{"compound": "Be2Si2P3As", "space_group": "C2", "method": "N12", "bulk modulus [GPa]": 105}
{"compound": "Pd2In2Sn", "space_group": "P-3m1", "method": "DFT (PBEsol)", "bulk modulus [GPa]": 106}
{"compound": "BaSrMoWO8", "space_group": "I-4m2", "method": "PET-MAD-S 1.6 (machine-learned potential)", "bulk modulus [GPa]": 62}
{"compound": "Ti3TaC", "space_group": "Pm-3m", "method": "N12", "bulk modulus [GPa]": 178}
{"compound": "NbPdZn2", "space_group": "P4/mmm", "method": "PET-OMat-S (machine-learned potential)", "bulk modulus [GPa]": 139}
{"compound": "Ca4PtPd", "space_group": "C2/m", "method": "r2SCAN meta-GGA", "bulk modulus [GPa]": 23}
{"compound": "Hf3Mo", "space_group": "Immm", "method": "DFT (PBEsol)", "bulk modulus [GPa]": 129}
{"compound": "TaWV4", "space_group": "Cmmm", "method": "PET-OMat-S (machine-learned potential)", "bulk modulus [GPa]": 187}
{"compound": "In3Ga2AlSb6", "space_group": "Pmm2", "method": "PET-OMat-S (machine-learned potential)", "bulk modulus [GPa]": 40}
{"compound": "MgHg3S2Te2", "space_group": "R3m", "method": "DFT (PBEsol)", "bulk modulus [GPa]": 46}
{"compound": "Mg2SnGeO6", "space_group": "R3", "method": "BLYP", "bulk modulus [GPa]": 132}
{"compound": "Ba2HfPtO6", "space_group": "Fm-3m", "method": "MACE-MPA-0 (machine-learned potential)", "bulk modulus [GPa]": 164}